When rock-salt SnTe (Fm-3m) is calculated with r2SCAN+rVV10, the bandwidth of hyperbolic dispersion is 0.00 eV, the C* is 7, the CIELAB L* is 89, the colour coordinate a* is 7, the b* value is 0.00 and the α_sol (flat surface) is 30 %. We ran r²SCAN on BaRu2Ge2 (Fddd) and found that its bandwidth of hyperbolic dispersion is 0.00 eV, its C* is 8, its CIELAB L* is 75, its colour coordinate a* is -6, its b* value is 6 and its lowest of the three principal plasma energies is 1.26 eV. We ran r2SCAN+rVV10 on Au2TlP2 (Cmcm) and found that its bandwidth of hyperbolic dispersion is 0.00 eV, its C* is 6, its CIELAB L* is 69, its colour coordinate a* is 0.00, its b* value is -6 and its lowest of the three principal plasma energies is 3.46 eV. We ran r²SCAN on AuCu3-type YSn3 (Pm-3m) and found that its bandwidth of hyperbolic dispersion is 0.00 eV, its CIELAB L* is 88, its lowest of the three principal plasma energies is 7.66 eV, its −ε1/ε2 at 633 nm is 0.73 and its reflectance at 633 nm is 73 %. We ran r²SCAN on Pt2NiGe (I4/mcm) and found that its bandwidth of hyperbolic dispersion is 0.00 eV, its C* is 6, its CIELAB L* is 85, its colour coordinate a* is -3, its b* value is 5 and its lowest of the three principal plasma energies is 1.50 eV. When MoPtSi (Pnma) is calculated with r²SCAN, the bandwidth of hyperbolic dispersion is 0.00 eV, the C* is 6, the CIELAB L* is 78, the colour coordinate a* is -1, the b* value is 6 and the lowest of the three principal plasma energies is 2.51 eV. When Au3InSb2 (P-62m) is calculated with r2SCAN+rVV10, the bandwidth of hyperbolic dispersion is 0.00 eV, the C* is 5, the CIELAB L* is 88, the colour coordinate a* is -4, the b* value is 3 and the lowest of the three principal plasma energies is 4.51 eV. We ran r²SCAN on Pd2SnPo (P-6m2) and found that its bandwidth of hyperbolic dispersion is 0.00 eV, its C* is 9, its CIELAB L* is 84, its colour coordinate a* is -3, its b* value is 8 and its lowest of the three principal plasma energies is 5.05 eV. We ran r²SCAN on Li4PdPt (P6/mmm) and found that its bandwidth of hyperbolic dispersion is 0.00 eV, its C* is 2, its CIELAB L* is 81, its colour coordinate a* is -1, its b* value is -2 and its lowest of the three principal plasma energies is 4.14 eV. We ran r2SCAN+rVV10 on Ca2GaN (Cmcm) and found that its bandwidth of hyperbolic dispersion is 1.11 eV, its C* is 8, its CIELAB L* is 68, its colour coordinate a* is 8, its b* value is 1 and its lowest of the three principal plasma energies is 1.09 eV. We ran r²SCAN on SrPd3 (Pm-3m) and found that its bandwidth of hyperbolic dispersion is 0.00 eV, its C* is 18, its CIELAB L* is 77, its colour coordinate a* is 0.00, its b* value is 18 and its lowest of the three principal plasma energies is 3.99 eV. We ran r²SCAN on SrPd2In2 (I4/mmm) and found that its bandwidth of hyperbolic dispersion is 0.00 eV, its C* is 26, its CIELAB L* is 86, its colour coordinate a* is -6, its b* value is 25 and its lowest of the three principal plasma energies is 4.53 eV. We ran r²SCAN on Mg2Pt2Sn (P3m1) and found that its bandwidth of hyperbolic dispersion is 0.00 eV, its C* is 3, its CIELAB L* is 77, its colour coordinate a* is -2, its b* value is -2 and its lowest of the three principal plasma energies is 6.06 eV. We ran r²SCAN on Hf3Rh5 (Pbam) and found that its bandwidth of hyperbolic dispersion is 0.00 eV, its C* is 5, its CIELAB L* is 77, its colour coordinate a* is 2, its b* value is 4 and its lowest of the three principal plasma energies is 2.81 eV. When BaPbBiSb (Pmmm) is calculated with r2SCAN+rVV10, the bandwidth of hyperbolic dispersion is 0.00 eV, the C* is 6, the CIELAB L* is 88, the colour coordinate a* is -2, the b* value is 6 and the lowest of the three principal plasma energies is 4.36 eV. When PbSbTe2 (R-3m) is calculated with r²SCAN, the bandwidth of hyperbolic dispersion is 0.15 eV, the C* is 1, the CIELAB L* is 90, the colour coordinate a* is 0.00, the b* value is -1 and the lowest of the three principal plasma energies is 5.03 eV.